DFT results

According to r2SCAN+U, Sr5La5CuNi4O20 (P1, triclinic) has a site moments (Cu) of -0.83 μB.
At the r2SCAN+U+rVV10 level, Al2CrCl8 (Pca2_1, orthorhombic) shows a site moments (Cr) of 3.47 μB.
According to r2SCAN, CoNi3Zn (P2_1/m, monoclinic) has a site moments (Co) of 1.97 μB and a site moments (Zn) of -0.03 μB.
According to r2SCAN+rVV10, NaAgInCl6 (P312, trigonal) has a site moments (Ag) of 0.38 μB and a site moments (Cl) of 0.09 μB.
At the r2SCAN level, Na4BiNp3S8 (R-3m) shows a site moments (Np) of 3.67 μB.
At the r2SCAN level, NiTa8Se8 (Pnma, orthorhombic) shows a site moments (Ni) of 0.05 μB.
At the r2SCAN level, Sc3MgCo (P2_1/m, monoclinic) shows a site moments (Co) of 1.17 μB.
According to r2SCAN+U, KPuCl5 (C2/c, monoclinic) has a site moments (Pu) of 3.83 μB.